Calculated properties

compound, case, theory, remark, ²⁹Si Fermi contact term [MHz], anisotropic ²⁹Si hyperfine constant b (A∥ = a + 2b) [MHz]
beta-SiC, "Mn at the Si position, 3C polytype, charge +1, spin 1, about Td symmetry, nucleus: Si with 4 C at 1.88 to 1.89 Å, 5.34 Å from the atom with the most spin, mean of 12 alike", DD-PBE0 on HSE06 geometries, may be spin-contaminated; the isotropic part lacks core polarization, -0.61, -0.10